Calculated properties

Q: What does r2SCAN+rVV10 give for a (0001) slab of hexagonal MoSe4W (No. 187) (Se-terminated, with Mo beneath, from the bulk band edges)?
A: The electron affinity is 4.05 eV.